Within DFT-r2SCAN, CdMgSSe (11-20) [P3m1, No. 156] (6.3 Å film) is found to have a mean nearest-neighbour distance of 2.454 Å, a slab thickness between the outermost nuclei of 4.481 Å and a minimum distance between any two atoms of 2.365 Å.
Within DFT-PBEsol, the (010) surface of GaPN2O [Cm] (8.8 Å film) is found to have a mean nearest-neighbour distance of 1.636 Å, a slab thickness between the outermost nuclei of 9.107 Å and a minimum distance between any two atoms of 1.531 Å.
Within DFT-PBE, the (010) surface of SiC [Cm] (7.0 Å film) is found to have a mean nearest-neighbour distance of 1.709 Å, a slab thickness between the outermost nuclei of 5.964 Å and a minimum distance between any two atoms of 1.417 Å.
Ga3Zr (100) [I4/mmm, No. 139] (3.9 Å film) was studied in DFT-PBE, where its mean nearest-neighbour distance equals 2.693 Å, its slab thickness between the outermost nuclei equals 2.060 Å and its minimum distance between any two atoms equals 2.653 Å.
Within DFT-PBEsol, B2ScV (100) [Pmn2_1, No. 31] (4.6 Å film) is found to have a mean nearest-neighbour distance of 1.992 Å, a slab thickness between the outermost nuclei of 3.533 Å and a minimum distance between any two atoms of 1.721 Å.
A slab model of the (010) surface of CoFe (about 8 Å thick ({110} on the underlying cubic axes), with Al for the outermost Fe) was studied in DFT-PBEsol, where its mean nearest-neighbour distance equals 2.379 Å, its height difference Δz between the highest and lowest atoms equals 6.317 Å and its distance from a substituted site to the nearest host atom in the film equals 2.428 Å.
AuLi2Mg3 (10-10) [P-3m1, No. 164] (12.0 Å film) was studied in DFT-PBEsol, where its mean nearest-neighbour distance equals 2.766 Å, its slab thickness between the outermost nuclei equals 11.11 Å and its minimum distance between any two atoms equals 2.680 Å.
Within DFT-PBEsol, CNTaZr (110) [P4/mmm, No. 123] (4.5 Å film) is found to have a mean nearest-neighbour distance of 2.149 Å, a slab thickness between the outermost nuclei of 2.349 Å and a minimum distance between any two atoms of 2.140 Å.